Calculated properties

optB88-vdW//rev-vdW-DF2 run on reaction O2* → 2 O* on Ru(10-15) precovered with 0.6 cymene per nm², 1.69 nm² cell, cymene: p-cymene (remark: the same calculation in rev-vdW-DF2 missed its lab check on clean surfaces' barriers; the search may have missed a lower arrangement of the layer; any barrier to entering the layer is left out) finished: transition-state energy relative to the gas-phase reactant = -2.94 eV